Zr2TiO6 (C2/c, monoclinic) | r²SCAN | cell volume per atom 11 Å3/atom